DFT results

C vacancy near the SiO2 interface on both polar faces of 4H-SiC (model 3), 3.8 Å from the SiO2/4H-SiC(0001) interface (Si face, interface 1), on the SiC side, site bonded to 4 Si by TASK (remark: one site in one model; the same calculation in HSE06 missed its lab check) -> Fermi level above the 4H-SiC VBM at which charge states +2 and +1 have equal formation energy 0.99 eV, Fermi level above the 4H-SiC VBM at which charge states +1 and 0 have equal formation energy 1.16 eV, Fermi level above the 4H-SiC VBM at which charge states 0 and -1 have equal formation energy 2.42 eV, Fermi level above the 4H-SiC VBM at which charge states -1 and -2 have equal formation energy 2.35 eV